Simulation summary

zinc-blende Si<sub>0.5</sub>Ge<sub>0.5</sub>, boron–vacancy complex (B<sub>Ge</sub>–V<sub>Si</sub>), an ordered alloy, charge -1, spin 1, about C3v symmetry, nucleus: Si with 4 Ge at 2.40 to 2.42 Å, 2.42 Å from the atom with the most spin, mean of 6 alike by r2SCAN on HSE06 geometries (remark: the ground state is unsure) -> net spin on the atom (in its Voronoi cell) 0.059 electrons
the Σ3 (22-1)/(001)[1-10] asymmetric tilt grain boundary in rock-salt TiN by PBEsol (remark: not checked against measurements) -> grain boundary energy 2.471 J/m²
amorphous SiO<sub>2</sub> with 4.1 OH groups/nm², F atom (bonded to Si of the surface) of reacted WF6 (split into F5W (on O) and F (on Si)), adsorbate coverage of 0.69 per nm² by PBEsol ΔSCF on r2SCAN+rVV10 geometries (remark: its lab check passed, but had no case like this; one small patch, and a learned potential made the glass; the surface is metastable, as it has a lower form; other products may be lower) -> core-level F 1s binding energy (from the vacuum level of the adsorbate-free surface, calibrated to one measured line) 692.40 eV
zinc-blende GaP in F-43m, titanium substitutional on gallium, most favourable atomic arrangement for each defect charge by r²SCAN (remark: not checked against measurements) -> lowest principal value of the elastic dipole (positive if it expands the crystal) (charge 0) 2.6 eV, middle principal value of the elastic dipole (positive if it expands the crystal) (charge 0) 2.6 eV, highest principal value of the elastic dipole (positive if it expands the crystal) (charge 0) 4.5 eV